Simulation summary

MoV2P3 in R32 by LAK (remark: doubtful: it includes the strain energy of another functional's geometry) → energy of mixing from MoP and VP in the P-6m2 structure -7.112 meV/atom